First-principles data

Task: estimate the PW91 result for TlBiS2 in R-3m (at 4 GPa).
Answer: theoretical minimum direct energy gap 0.259 eV
When TlBiS2 (R-3m) at ambient pressure is measured, the band gap is 0.4 eV.